Calculated properties

(1 1 0)-oriented Tl2SeS surface (Fmmm)
functional: r2SCAN+rVV10
surface formation energy: 0.3 J m-2

HfSiTe (I4/mmm)
functional: r2SCAN+D4
magnetic moment: 0.0 μB/atom

(1 3 1)-oriented HfTiO surface (Cmmm)
functional: DFT (r2SCAN)
workfunction: 3.3 eV

ZrSnO4 (Pmn2_1)
functional: DFT (r2SCAN)
modulus of rigidity: 98 GPa
elastic modulus (E): 255 GPa

Sc2NbB5 (Pmma)
functional: DFT (r2SCAN)
modulus of rigidity: 207 GPa
elastic modulus (E): 472 GPa

CaBe3TeO7 (P63mc)
functional: DFT (r2SCAN)
crystal density: 4.46 g/cc
ΔE vs. competing phases: 124 meV per atom
E_coh: 5.32 eV per atom

LiGaP2S6 (R3)
functional: r2SCAN, static, by perturbation theory
static Kurtz–Perry effective NLO coefficient dKP: 2.58 pm/V
largest zero-frequency second-harmonic coefficient d for co-polarized fields: 3.55 pm/V

PO2 (R3m)
functional: DFT (r2SCAN)
B0: 46 GPa

KYCu2B2S6 (P-3)
functional: hybrid DFT (HSE06)
ΔEf: -1.0 eV per atom

Na2SnS3 (C2/m)
functional: r2SCAN+rVV10
crystal density: 3.46 g/cc
ΔE vs. competing phases: -56 meV per atom
E_coh: 3.55 eV per atom
experiment: Na2SnS3 (α (low-temperature), monoclinic, C2/c): density = 3.43 g/cm³ (calculated from X-ray cell)

LiCuSb (F-43m)
functional: phonons alone in PBEsol, at 300 K
electron mean free path at 300 K: 13.9 nm

(1 0 0)-oriented YI2 surface (I4/mmm)
functional: r2SCAN+rVV10
surface formation energy: 0.3 J m-2

Al6WO12 (R-3)
functional: Boltzmann equation in r2SCAN
ratio of coherence conductivity κc to total lattice thermal conductivity κL at 300 K (BTE with the r2SCAN functional): 6.21 %
κph anisotropy ratio (max/min, 300 K, r2SCAN-BTE): 1.13
lattice thermal conductivity along the least conductive direction at 300 K (r2SCAN): 13.1 W m-1 K-1
mean relative phonon linewidth at 300 K (BTE, r2SCAN): 0.80 %
isotropic average of the lattice thermal conductivity tensor at 300 K (Boltzmann transport, r2SCAN meta-GGA): 14.28 W m-1 K-1

Ta3Mo3N4 (Amm2)
functional: DFT (r2SCAN)
magnetic moment: 0.0 μB/atom

Cs6SBr (C2/m)
functional: DFT (r2SCAN)
remark: relaxed again to a b axis 6% longer than its try's
bulk resistivity at room temperature: 40 μΩ cm

Rb3ReO5 (P-1)
functional: r2SCAN0
high-frequency relative permittivity: 2.48
lowest zone-center optical phonon frequency: 31 cm^-1
max. Gamma-point phonon frequency (incl. LO/TO splitting): 929 cm^-1

NiGeO3 (R-3), temperature: 300
functional: r2SCAN+U
remark: without scattering by spins
largest eigenvalue of κ_lat (r2SCAN+U, phonon BTE, T = 300 K): 18.89 W m-1 K-1
κl,avg (300 K, isotopically pure, BTE, r²SCAN+U): 18.52 W m-1 K-1
lattice thermal conductivity along the a axis at 300 K from the Boltzmann transport equation with r2SCAN+U: 18.89 W m-1 K-1
lattice thermal conductivity along the b axis at 300 K (BTE, r2SCAN+U): 18.89 W m-1 K-1
phonon thermal conductivity in the c direction at 300 K from the BTE with r2SCAN+U force constants: 16.48 W m-1 K-1

VRhGe (F-43m)
functional: r2SCAN+rVV10
ΔEf: -0.5 eV per atom

Ac2Hf2O5S2 (I4/mmm)
functional: DFT (r2SCAN)
magnetic moment: 0.0 μB/atom

Rb3LiBr4 (P4/nmm)
functional: r2SCAN+rVV10
magnetic moment: 0.0 μB/atom

sulvanite-type Cu3TaSe4, temperature: 300
functional: DFT (r2SCAN)
maximum directional lattice thermal conductivity at 300 K from the Boltzmann transport equation with r2SCAN: 5.66 W m-1 K-1
average LTC at 300 K excluding isotope scattering, from r2SCAN Boltzmann transport calculations: 5.70 W m-1 K-1
τ_4ph⁻¹/τ_tot⁻¹ for heat-carrying modes (r2SCAN-BTE, T = 300 K): 10.3 %
phonon mean free path at 50% cumulative lattice thermal conductivity at 300 K (BTE, r2SCAN): 151.0 nm
r2SCAN phonon thermal conductivity in the a direction at 300 K from Boltzmann transport theory: 5.66 W m-1 K-1
lattice thermal cond. κ_latt ∥ b (T = 300 K, r2SCAN, Boltzmann eq.): 5.66 W m-1 K-1

ZrBr2 (P63/mmc)
functional: HSE06+D3
magnetic moment: 0.0 μB/atom

In4Al3P7 (Imm2)
functional: DFT (r2SCAN)
volume per atom: 23 A^3/atom

Ca2Sc4O7 (P-1), (12-1) surface
functional: DFT (r2SCAN)
surface formation energy: 0.8 J m-2